1. Rb₂K₃Re₅O₂₀ [I4̄]: DFT (r2SCAN) bulk elastic modulus 24 GPa